First-principles data

With DFT (r2SCAN), we obtain for Pt3SiY (No. 107) a shear modulus of 64.7 GPa, an E-modulus of 173 GPa, a Poisson's ratio σ of 0.34, a density of 13.3 g/cm^3, a bulk modulus of 180 GPa and a Ranganathan–Ostoja-Starzewski anisotropy index of 0.55.

Calculations on C6H18Cl2N2O2Zn (No. 4) with r²SCAN+rVV10 yield a hole effective mass mh* at 15° from [001] of 10 m_0, a hole eff. mass (b direction) of 13 m_0 and a hole mass 15° off the bc-plane normal of 23 m_0.